DFT results

crystal; case; functional; remark; result
W diffusion in bulk Ru; -; PBEsol; the same calculation in r2SCAN missed its lab check; "energy of the substitutional W above the most stable state of W there 0.00 eV; energy of the pair of substitutional W and a vacancy on Ru sites above the most stable state of W there 3.04 eV"
W diffusion along the coincidence interface of Ru(0001) with N-terminated wurtzite AlN(000-1); matched at 4:3 surface cells, rotated by 30°, AlN strained by 0.5% and 0.5%; RPBE; "the same calculation in r2SCAN missed its lab check; an idealized interface"; "energy of the substitutional W above the most stable state of W there 0.00 eV; energy of the pair of substitutional W and a vacancy on Ru sites above the most stable state of W there 0.86 eV"
intergranular diffusion of W along the Σ9 (221)[1-10] symmetric tilt boundary in bcc Mo; -; r2SCAN; this method missed its lab check; "energy of the substitutional W above the most stable state of W there 0.00 eV; energy of the pair of substitutional W and a vacancy on Mo sites above the most stable state of W there 0.58 eV; energy of the W interstitial or interstitialcy above the most stable state of W there 0.67 eV"